HfSnO4 in Cmmm was studied in hybrid DFT (HSE06), where its total magnetic moment per atom equals 0.00 μB/atom. Sc2CrO6 in I-42m was studied in DFT (r2SCAN), where its volume per atom equals 11.5 A^3/atom. Within DFT (r2SCAN), NaGdO2 in R-3m is found to have a maximum on-site magnetic moment of 6.86 μB, a spontaneous magnetization of 0.00 T and an energy of the lowest non-ferromagnetic order relative to the ferromagnetic state of -5 meV per magnetic atom. Within r²SCAN+rVV10, BaAu2Sb2 in P2_1/m is found to have an E_form of the lowest-energy stoichiometric antisite pair of 1.22 eV. Within DFT (r2SCAN), Li2CuAl (100) in F-43m is found to have a γ_surf of 1.04 J m⁻². Within r²SCAN+rVV10, cobalt arsenic sulfide in P2_13 is found to have a formation energy from the elements of -0.51 eV atom⁻¹. Within DFT (r2SCAN), Cs8Zn8Mo12O47(O2) in P1 is found to have a formation energy from the elements of -2.07 eV atom⁻¹. Within DFT (r2SCAN), KZr18C9Br18 in P-3m1 is found to have a formation energy from the elements of -1.44 eV atom⁻¹. NaLa2FeO6 in P21/c was studied in r²SCAN+U, where its volume per atom equals 12.5 A^3/atom. Sr2LuGaSe5 in Cmc2_1 was studied in DFT (r2SCAN), where its bulk modulus equals 43 GPa. Within r²SCAN+rVV10, Ba2PdCu in R3m is found to have a mass density of 5.10 g/cm³, a formation energy ΔEcp relative to the most competing phases of 13 meV per atom, a cohesion energy of 3.55 eV atom⁻¹ and a total DOS at the Fermi energy of 0.96 per eV per atom. Within the study of doping limits (r²SCAN, against HSE06's band edges), LiCu2TaO4 in C2/c is found to have a Fermi-level limit for hole doping, measured upward from the top of the valence band of -0.06 eV and a CBM energy minus n-type Fermi-level pinning energy of 1.57 eV. Within r²SCAN+rVV10, Ag2MgSn2Cl8 in Pnn2 is found to have a formation energy from the elements of -1.23 eV atom⁻¹. Within r²SCAN+rVV10, AlSi3AsSe6 in R3m is found to have a formation energy from the elements of -0.47 eV atom⁻¹. bismuth(III) oxide in P4/nmm was studied in hybrid DFT (HSE06), where its computed smallest valence-to-conduction band separation at the same k-point equals 1.37 eV. In the lab, Bi2O3 (β, tetragonal, P-421c) shows a band gap of 2.58 eV. Within DFT (r2SCAN), Tl2Zn3Se4 in Ibam is found to have a volume per atom of 25.6 A^3/atom. antiperovskite lithium oxychloride was studied in hybrid DFT (HSE06), where its computed smallest valence-to-conduction band separation at the same k-point equals 6.43 eV. Within DFT (r2SCAN), Ni5As3 in C2/c is found to have a bulk modulus of 145 GPa. YSc8GaS10 in P-1 was studied in DFT (r2SCAN), where its total magnetic moment per atom equals 0.00 μB/atom. Within r²SCAN+U, Ba2BiCuO6 in Fm-3m is found to have a mass density of 7.67 g/cm³, a formation energy ΔEcp relative to the most competing phases of 51 meV per atom and a total DOS at the Fermi energy of 0.07 per eV per atom. Within DFT (r2SCAN), Li8Te2SeS in I4/mmm is found to have a mass density of 2.96 g/cm³, a formation energy ΔEcp relative to the most competing phases of 32 meV per atom and a cohesion energy of 3.19 eV atom⁻¹. Within r²SCAN+U, Y7GeW8O32 in P1 is found to have a mass density of 7.33 g/cm³. Within DFT (r2SCAN), Cu2Cd2O5 in P4_2/m (remark: the magnetic order is undecided) is found to have a maximum on-site magnetic moment of 0.30 μB, a spontaneous magnetization of 0.06 T, an unsigned degree of spin polarisation at EF of 66 % and an energy of the lowest non-ferromagnetic order relative to the ferromagnetic state of 1 meV per magnetic atom. The (0001) surface of TaNbAuC in R-3m was studied in DFT (r2SCAN) (remark: on (0001), next to Au), where its dissociative adsorption barrier of gas-phase H2O (r2SCAN) equals 1.00 eV, its H2O dissociation barrier relative to the adsorbed molecule at the r2SCAN level equals 1.31 eV, its ETS(H2O dissociation, r²SCAN) equals 1.00 eV and its DFT-r2SCAN energy of side-by-side H2O dissociation products equals 0.71 eV.